When thallium bismuth oxide (TlBiO2) in No. 57 is calculated with DFT (r2SCAN), the calculated band gap is 1.7 eV.
We ran hybrid DFT (HSE06) on Ge2TeI2 in No. 166 and found that its calculated band gap is 1.7 eV.
We ran r2SCANh on Mg2Ga2(CN2)5 in No. 1 and found that its calculated band gap is 4.2 eV.
When lutetium tin oxide (Lu5Sn3O) in No. 193 is calculated with r2SCAN+rVV10, the calculated band gap is 0.0 eV.
When AlSnO2(BO3) in No. 36 is calculated with hybrid DFT (HSE06), the calculated band gap is 4.3 eV.
We ran hybrid DFT (HSE06) on CaGeO3 in I41/a and found that its calculated band gap is 4.6 eV.
We ran hybrid DFT (HSE06) on cesium zinc antimonide (CsZnSb) in No. 139 and found that its calculated band gap is 1.1 eV.
When lithium indium selenide (LiInSe2) in No. 227 is calculated with DD-r2SCANH with spin-orbit coupling, the calculated band gap is 2.0 eV. Experimentally, LiInSe2 (Pna21) has a band gap of 2.85 eV.
We ran hybrid DFT (HSE06) on strontium lanthanum aluminum oxide (Sr6La2Al4O15) in No. 5 and found that its calculated band gap is 5.5 eV.
We ran hybrid DFT (HSE06) on Ga3Al3O8 in Cm and found that its calculated band gap is 3.4 eV.
When magnesium zinc sulfide (Mg3ZnS4) in No. 215 is calculated with DD-RSH-CAM with spin-orbit coupling, the calculated band gap is 5.1 eV.
When cesium copper tantalum selenide (Cs2CuTaSe4) in No. 70 is calculated with hybrid DFT (HSE06), the calculated band gap is 2.9 eV.